Calculated properties

With HSE06 on r2SCAN geometries, we obtain for an O atom (bonded to 2 In and 2 Zn; 3.92 Å from the defect) at interstitial H (charge +1; as a hydroxyl; nearest metals Zn at 2.2 Å, Zn at 2.5 Å, In at 2.6 Å, In at 2.6 Å and In at 2.8 Å) in a-InZnO (In:Zn = 1:2) (remark: such values missed their lab check; a learned potential made the glass) a ¹⁷O quadrupole coupling C_Q (eQV_zz/h) of 2.17 MHz.

Calculations on an O atom (bonded to 3 In and 1 Ga; 3.21 Å from the defect) at an O vacancy (charge 0; the missing O was bonded to 3 In and 1 Zn; nearest metals In at 1.8 Å, Zn at 2.1 Å, In at 2.3 Å, In at 2.3 Å and Ga at 3.3 Å) in amorphous mixed oxide of indium, gallium and zinc in the atomic proportions 2:1:1 with LAK on r2SCAN geometries (remark: such values missed their lab check; a learned potential made the glass; the sign means little, as η is near 1) yield a ¹⁷O quadrupole coupling C_Q (eQV_zz/h) of 1.33 MHz.

Calculations on an O atom (bonded to 4 In; 3.04 Å from the defect) at an O vacancy holding one H (charge +1; as H on metal; the missing O was bonded to 4 In; nearest metals In at 2.1 Å, In at 2.2 Å, In at 2.4 Å, In at 2.8 Å and Zn at 3.7 Å) in a-InZnO (In:Zn = 2:1) with HSE06 on r2SCAN geometries (remark: such values missed their lab check; a learned potential made the glass; the structure isn't a minimum in HSE06) yield a ¹⁷O quadrupole coupling C_Q (eQV_zz/h) of 2.61 MHz.

With DFT (r2SCAN), we obtain for an O atom (neighbours Zn at 1.86 Å (which has 2 O), Zn at 1.94 Å (4 O), In at 2.06 Å (5 O); 3.39 Å from the defect) at an O vacancy holding one H (charge -1; as H on metal; the missing O was bonded to 1 In and 3 Zn; nearest metals Zn at 1.7 Å, Zn at 1.9 Å, Zn at 2.0 Å, In at 2.4 Å and Zn at 3.6 Å) in amorphous mixed oxide of indium, gallium and zinc in the atomic proportions 1:1:4 (remark: such values missed their lab check; a learned potential made the glass; it may ionize in a larger cell; metals trap two of the electrons, and in HSE06 such forms are almost never as stable as charge +1; includes a lasting rearrangement of the glass) a ¹⁷O quadrupole coupling C_Q (eQV_zz/h) of 4.46 MHz and a ηQ of 0.67.

Calculations on an O atom (bonded to 1 In and 3 Zn; 2.65 Å from the defect) at an O vacancy holding two H (charge +2; as one H on metal and a hydroxyl; the missing O was bonded to 3 In and 1 Zn; nearest metals In at 2.2 Å, In at 2.4 Å, Zn at 2.5 Å, In at 3.1 Å and In at 3.2 Å) in amorphous mixed oxide of indium, gallium and zinc in the atomic proportions 1:3:6 with LAK on r2SCAN geometries (remark: such values missed their lab check; a learned potential made the glass) yield a ¹⁷O quadrupole coupling C_Q (eQV_zz/h) of -2.31 MHz.

With DFT (r2SCAN), we obtain for an O atom (bonded to 1 In and 2 Ga; 3.37 Å from the defect) at an O vacancy (charge +2; the missing O was bonded to 2 In and 2 Ga; nearest metals In at 2.1 Å, Ga at 2.2 Å, In at 2.2 Å, Ga at 2.5 Å and Ga at 3.7 Å) in amorphous In-Ga oxide (In:Ga = 2:1) (remark: such values missed their lab check; a learned potential made the glass) a ¹⁷O quadrupole coupling C_Q (eQV_zz/h) of 2.99 MHz and a ηQ of 0.83.

With LAK on r2SCAN geometries, we obtain for an O atom (bonded to 2 Ga and 1 Zn; 3.38 Å from the defect) at an O vacancy (charge +2; the missing O was bonded to 2 Ga and 1 Zn; nearest metals Ga at 1.6 Å, Ga at 2.4 Å, Zn at 2.8 Å, Ga at 3.4 Å and Ga at 3.6 Å) in amorphous Ga-Zn oxide (Ga:Zn = 5:1) (remark: such values missed their lab check; a learned potential made the glass) a ¹⁷O quadrupole coupling C_Q (eQV_zz/h) of 4.24 MHz.

With HSE06 on r2SCAN geometries, we obtain for an O atom (bonded to 1 In and 2 Zn; 3.66 Å from the defect) at an O vacancy holding one H (charge +1; as H on metal; the missing O was bonded to 2 In, 1 Ga and 1 Zn; nearest metals Ga at 1.9 Å, In at 2.3 Å, Zn at 2.5 Å, In at 2.7 Å and In at 3.9 Å) in amorphous In-Ga-Zn oxide (In:Ga:Zn = 4:1:1) (remark: such values missed their lab check; a learned potential made the glass) a ¹⁷O quadrupole coupling C_Q (eQV_zz/h) of 5.40 MHz.

With HSE06 on r2SCAN geometries, we obtain for an O atom (bonded to 1 In, 1 Ga and 1 Zn; 1.80 Å from the defect) at interstitial H (charge +1; as a hydroxyl; nearest metals Zn at 2.3 Å, In at 2.6 Å, Ga at 2.8 Å, Zn at 2.9 Å and Ga at 2.9 Å) in amorphous mixed oxide of indium, gallium and zinc in the atomic proportions 1:3:2 (remark: such values missed their lab check; a learned potential made the glass; includes a lasting rearrangement of the glass) a ¹⁷O quadrupole coupling C_Q (eQV_zz/h) of 3.94 MHz.

Calculations on an O atom (bonded to 3 In; 3.46 Å from the defect) at an O vacancy holding two H (charge +2; as one H on metal and a hydroxyl; the missing O was bonded to 3 In and 1 Zn; nearest metals Zn at 1.8 Å, In at 2.2 Å, In at 2.3 Å, In at 2.8 Å and In at 3.0 Å) in a-InZnO (In:Zn = 1:1) with LAK on r2SCAN geometries (remark: such values missed their lab check; a learned potential made the glass) yield a ¹⁷O quadrupole coupling C_Q (eQV_zz/h) of 5.21 MHz.

Calculations on an O atom (bonded to 2 Ga; 3.05 Å from the defect) at an O vacancy holding one H (charge -1; as H on metal; the missing O was bonded to 3 Ga; nearest metals Ga at 1.6 Å, Ga at 1.9 Å, Ga at 2.1 Å, Ga at 3.2 Å and Ga at 3.4 Å) in amorphous Ga2O3 with LAK on r2SCAN geometries (remark: such values missed their lab check; a learned potential made the glass; metals trap two of the electrons) yield a ¹⁷O quadrupole coupling C_Q (eQV_zz/h) of -5.82 MHz.

With LAK on r2SCAN geometries, we obtain for an O atom (bonded to 3 In and 1 Ga; to 2 In and 1 Ga without the defect; 2.96 Å from the defect) at interstitial H (charge -1; as a hydroxyl; nearest metals Ga at 2.6 Å, Ga at 2.6 Å, In at 2.6 Å, Ga at 2.6 Å and In at 2.7 Å) in amorphous mixed oxide of indium, gallium and zinc in the atomic proportions 3:2:1 (remark: such values missed their lab check; a learned potential made the glass; it may ionize in a larger cell; metals trap two of the electrons, and in HSE06 such forms are almost never as stable as charge +1) a ¹⁷O quadrupole coupling C_Q (eQV_zz/h) of 2.95 MHz.

With LAK on r2SCAN geometries, we obtain for an O atom (bonded to 2 In and 1 Zn; 2.13 Å from the defect) at interstitial H (charge -1; as a hydroxyl; nearest metals In at 2.7 Å, In at 2.7 Å, In at 2.9 Å, In at 3.3 Å and In at 3.3 Å) in a-InZnO (In:Zn = 5:1) (remark: such values missed their lab check; a learned potential made the glass; metals trap two of the electrons, and in HSE06 such forms are almost never as stable as charge +1; includes a lasting rearrangement of the glass) a ¹⁷O quadrupole coupling C_Q (eQV_zz/h) of -3.68 MHz.

Calculations on an O atom (bonded to 2 Ga and 2 Zn; 3.45 Å from the defect) at interstitial H (charge -1; as H on metal; nearest metals Zn at 1.7 Å, Zn at 1.8 Å, Zn at 2.9 Å, Zn at 3.0 Å and Ga at 3.1 Å) in a-GaZnO (Ga:Zn = 1:5) with LAK on r2SCAN geometries (remark: such values missed their lab check; a learned potential made the glass; usually not the lowest form at this charge) yield a ¹⁷O quadrupole coupling C_Q (eQV_zz/h) of 3.80 MHz.

With HSE06 on r2SCAN geometries, we obtain for an O atom (bonded to 1 In, 2 Ga and 1 Zn; 3.36 Å from the defect) at an O vacancy holding one H (charge -1; as H on metal; the missing O was bonded to 1 In and 2 Zn; nearest metals Zn at 1.7 Å, Zn at 1.9 Å, In at 2.3 Å, Ga at 3.3 Å and Ga at 3.7 Å) in amorphous mixed oxide of indium, gallium and zinc in the atomic proportions 1:2:1 (remark: such values missed their lab check; a learned potential made the glass; metals trap two of the electrons, and in HSE06 such forms are almost never as stable as charge +1) a ¹⁷O quadrupole coupling C_Q (eQV_zz/h) of 2.32 MHz.

Calculations on an O atom (bonded to 1 In and 2 Ga; 3.02 Å from the defect) at interstitial H (charge +1; as a hydroxyl; nearest metals Ga at 2.3 Å, Ga at 2.5 Å, Ga at 2.6 Å, In at 2.8 Å and In at 2.9 Å) in amorphous In-Ga oxide (In:Ga = 1:2) with HSE06 on r2SCAN geometries (remark: such values missed their lab check; a learned potential made the glass) yield a ¹⁷O quadrupole coupling C_Q (eQV_zz/h) of 3.94 MHz.

Calculations on an O atom (bonded to 1 In, 1 Ga and 2 Zn; 2.44 Å from the defect) at interstitial H (charge -1; as H on metal; nearest metals Ga at 1.7 Å, Zn at 2.2 Å, In at 2.2 Å, Zn at 2.8 Å and In at 3.1 Å) in amorphous mixed oxide of indium, gallium and zinc in the atomic proportions 1:1:2 with LAK on r2SCAN geometries (remark: such values missed their lab check; a learned potential made the glass; usually not the lowest form at this charge) yield a ¹⁷O quadrupole coupling C_Q (eQV_zz/h) of -1.77 MHz.

Calculations on an O atom (neighbours Ga at 1.89 Å (which has 4 O), Ga at 1.96 Å (4 O), Ga at 1.98 Å (4 O), Zn at 2.19 Å (4 O); 3.83 Å from the defect) at an O vacancy (charge +2; the missing O was bonded to 3 Ga; nearest metals Ga at 2.4 Å, Ga at 2.8 Å, Ga at 2.9 Å, Ga at 3.2 Å and Ga at 3.3 Å) in amorphous In-Ga-Zn oxide (In:Ga:Zn = 1:4:1) with HSE06 on r2SCAN geometries (remark: such values missed their lab check; a learned potential made the glass; includes a lasting rearrangement of the glass) yield a ¹⁷O quadrupole coupling C_Q (eQV_zz/h) of 3.51 MHz and a ηQ of 0.37.

Calculations on an O atom (neighbours Ga at 1.85 Å (which has 5 O), Ga at 1.86 Å (3 O), Ga at 1.88 Å (5 O); 2.91 Å from the defect) at interstitial H (charge -1; as H on metal; nearest metals Ga at 1.5 Å, Ga at 2.2 Å, Ga at 2.6 Å, Ga at 3.2 Å and Ga at 3.3 Å) in a-InGaO (In:Ga = 1:5) with DFT (r2SCAN) (remark: such values missed their lab check; a learned potential made the glass; usually not the lowest form at this charge) yield a ¹⁷O quadrupole coupling C_Q (eQV_zz/h) of 5.27 MHz and a ηQ of 0.11.

With DFT (r2SCAN), we obtain for an O atom (bonded to 2 In and 1 Zn; 3.72 Å from the defect) at interstitial H (charge -1; as a hydroxyl; nearest metals In at 2.5 Å, In at 2.6 Å, Zn at 2.6 Å, Zn at 2.7 Å and Zn at 2.7 Å) in amorphous mixed oxide of indium, gallium and zinc in the atomic proportions 3:1:2 (remark: such values missed their lab check; a learned potential made the glass; metals trap two of the electrons, and in HSE06 such forms are almost never as stable as charge +1; includes a lasting rearrangement of the glass) a ¹⁷O quadrupole coupling C_Q (eQV_zz/h) of 5.39 MHz and a ηQ of 0.73.

With HSE06 on r2SCAN geometries, we obtain for an O atom (bonded to 2 In and 1 Ga; 3.54 Å from the defect) at an O vacancy holding two H (charge +2; as one H on metal and a hydroxyl; the missing O was bonded to 3 In and 1 Ga; nearest metals In at 2.0 Å, In at 2.2 Å, Ga at 2.4 Å, In at 2.8 Å and In at 3.8 Å) in a-InGaO (In:Ga = 1:1) (remark: such values missed their lab check; a learned potential made the glass; the sign means little, as η is near 1) a ¹⁷O quadrupole coupling C_Q (eQV_zz/h) of 4.39 MHz.

Calculations on an O atom (bonded to 1 In and 3 Zn; 2.62 Å from the defect) at an O vacancy holding one H (charge +1; as H on metal; the missing O was bonded to 1 In and 3 Zn; nearest metals In at 1.8 Å, Zn at 2.1 Å, Zn at 2.2 Å, Zn at 2.2 Å and In at 3.3 Å) in amorphous In-Zn oxide (In:Zn = 1:3) with LAK on r2SCAN geometries (remark: such values missed their lab check; a learned potential made the glass) yield a ¹⁷O quadrupole coupling C_Q (eQV_zz/h) of -1.41 MHz.

Calculations on an O atom (bonded to 2 In, 1 Ga and 1 Zn; 3.76 Å from the defect) at an O vacancy with one H 2.1 Å away (charge -1; as H on metal; the missing O was bonded to 1 Ga and 3 Zn; the metals nearest to the vacant site are Ga at 1.7 Å, Zn at 1.8 Å, Zn at 2.0 Å, Zn at 2.6 Å and Zn at 2.7 Å) in a-InGaZnO4 (cooling rate 270 K/ps) with DFT (r2SCAN) (remark: such values missed their lab check; a learned potential made the glass; it may ionize in a larger cell; metals trap two of the electrons, and in HSE06 such forms are almost never as stable as charge +1; includes a lasting rearrangement of the glass) yield a ¹⁷O quadrupole coupling C_Q (eQV_zz/h) of 2.21 MHz and a ηQ of 0.61.

With DFT (r2SCAN), we obtain for an O atom (bonded to 1 Ga and 2 Zn; 2.76 Å from the defect) at an O vacancy holding two H (charge +2; as one H on metal and a hydroxyl; the missing O was bonded to 1 Ga and 3 Zn; nearest metals Ga at 1.7 Å, Zn at 2.1 Å, Zn at 2.3 Å, Zn at 2.9 Å and Ga at 3.4 Å) in a-GaZnO (Ga:Zn = 1:2) (remark: such values missed their lab check; a learned potential made the glass) a ¹⁷O quadrupole coupling C_Q (eQV_zz/h) of 3.33 MHz and a ηQ of 0.40.